First-principles data

compound & space group & case & method & remark & result \\
\hline
β-silicon nitride & #176 & Au interstitial defect, charge +1, no free-carrier scattering, 1e20 defects/cm³, averaged over directions & PBEsol (partly with r2SCAN force constants) + T-matrix and Boltzmann transport & the same calculation in r2SCAN missed its lab check on dopants that give free carriers; the defect's scattering is probably a little low; this method makes the pure crystal's conductivity far too high; a defect's relative effect may be much too large & lattice thermal conductivity reduction at 300 K 41 % \\
cubic diamond (carbon) & - & substitutional Zn dopant, neutral, 2 unpaired electrons, 1e20 defects/cm³ & r2SCAN + T-matrix and Boltzmann transport & this method missed its lab check; leaves out scattering by the defect's spin or reorientation; rough, as its spin state depends on the k-points & lattice thermal conductivity reduction at 300 K 87 %; extra thermal resistivity at T = 300 K 2.8 m K/kW \\
beta-gallium oxide & #12 & Zn interstitial defect, charge +2, no free-carrier scattering, 1e20 defects/cm³, averaged over directions & r2SCAN + T-matrix and Boltzmann transport & this method missed its lab check on dopants that give free carriers; the defect's scattering is probably a little low; probably a little high, from the phonon mesh & lattice thermal conductivity reduction at 300 K 29 %; extra thermal resistivity at T = 300 K 22 m K/kW \\
diamond cubic Si & Fd-3m & Rh on Si's site, charge -1, no free-carrier scattering, 1e20 defects/cm³ & r2SCAN + T-matrix and Boltzmann transport & this method missed its lab check on dopants that give free carriers; rough, as its electronic state depends on the k-points; its structure depends on the supercell's size & lattice thermal conductivity reduction at 300 K 72 %; extra thermal resistivity at T = 300 K 15 m K/kW \\
aluminum antimonide (AlSb) & - & H incorporated on the Sb sublattice, neutral, H relaxed off the site, like an interstitial beside a vacancy, 1e20 defects/cm³ & PBEsol (partly with r2SCAN force constants) + T-matrix and Boltzmann transport & the same calculation in r2SCAN missed its lab check; rough, as an atom is too loosely held to be harmonic & lattice thermal conductivity reduction at 300 K 83 %; extra thermal resistivity at T = 300 K 120 m K/kW \\
rhombohedral indium gallium zinc oxide (ZnInGaO4) & #160 & Be incorporated on the Ga sublattice, ordered model, charge +1, no free-carrier scattering, 1e20 defects/cm³, averaged over directions & HSE06 (partly with r2SCAN force constants) + T-matrix and Boltzmann transport & the same calculation in r2SCAN missed its lab check on dopants that give free carriers; the defect's scattering is probably a little low; the real, disordered material conducts heat much less well; probably a little high, from the phonon mesh & lattice thermal conductivity reduction at 300 K 25 %; extra thermal resistivity at T = 300 K 14 m K/kW \\
bixbyite indium oxide & #206 & Ru incorporated on the In sublattice, S6-symmetric In site, charge +2, 3 unpaired electrons, no free-carrier scattering, 1e20 defects/cm³ & PBEsol (partly with r2SCAN force constants) + T-matrix and Boltzmann transport & the same calculation in r2SCAN missed its lab check on dopants that give free carriers; the defect's scattering is probably a little low; leaves out scattering by the defect's spin or reorientation; the change in the bonds probably reaches beyond the atoms calculated & lattice thermal conductivity reduction at 300 K 8.0 %; extra thermal resistivity at T = 300 K 6.8 m K/kW \\
cubic aluminum phosphide & - & B incorporated on the P sublattice, neutral, 2 unpaired electrons, 1e20 defects/cm³ & PBEsol (partly with r2SCAN force constants) + T-matrix and Boltzmann transport & the same calculation in r2SCAN missed its lab check; leaves out scattering by the defect's spin or reorientation; rough, as its electronic state depends on the k-points & lattice thermal conductivity reduction at 300 K 58 %; extra thermal resistivity at T = 300 K 17 m K/kW \\
4H-SiC & P63mc & interstitial Co, 4H polytype, charge +1, 2 unpaired electrons, no free-carrier scattering, 1e20 defects/cm³, averaged over directions & PBEsol (partly with r2SCAN force constants) + T-matrix and Boltzmann transport & the same calculation in r2SCAN missed its lab check on dopants that give free carriers; the defect's scattering is probably a little low; leaves out scattering by the defect's spin or reorientation & lattice thermal conductivity reduction at 300 K 58 %; extra thermal resistivity at T = 300 K 3.2 m K/kW \\
wurtzite AlN & P63mc & Ag on Al's site, charge +1, 3 unpaired electrons, no free-carrier scattering, 1e20 defects/cm³, averaged over directions & HSE06 (partly with r2SCAN force constants) + T-matrix and Boltzmann transport & the same calculation in r2SCAN missed its lab check on dopants that give free carriers; the defect's scattering is probably a little low; leaves out scattering by the defect's spin or reorientation; from a small supercell, whose images affect the defect strongly & lattice thermal conductivity reduction at 300 K 65 %; extra thermal resistivity at T = 300 K 5.4 m K/kW \\
zinc oxide (ZnO) & - & Rh incorporated on the Zn sublattice, neutral, 3 unpaired electrons, 1e20 defects/cm³, averaged over directions & HSE06 (partly with r2SCAN force constants) + T-matrix and Boltzmann transport & the same calculation in r2SCAN missed its lab check; leaves out scattering by the defect's spin or reorientation & lattice thermal conductivity reduction at 300 K 32 %; extra thermal resistivity at T = 300 K 8.8 m K/kW \\
zinc-blende BP & F-43m & interstitial As, charge +1, no free-carrier scattering, 1e20 defects/cm³ & r2SCAN + T-matrix and Boltzmann transport & this method missed its lab check on dopants that give free carriers & lattice thermal conductivity reduction at 300 K 77 %; extra thermal resistivity at T = 300 K 6.9 m K/kW \\
monoclinic zirconia & #14 & zirconium monovacancy (V_Zr), charge -4, no free-carrier scattering, 1e20 defects/cm³, averaged over directions & HSE06 (partly with r2SCAN force constants) + T-matrix and Boltzmann transport & the same calculation in r2SCAN missed its lab check on dopants that give free carriers; the defect's scattering is probably a little low; the change in the bonds probably reaches beyond the atoms calculated; the host's anharmonic force constants fit less well than usual; a lower structure may have been missed; this charge state may not be the stable one & lattice thermal conductivity reduction at 300 K 31 %; extra thermal resistivity at T = 300 K 42 m K/kW \\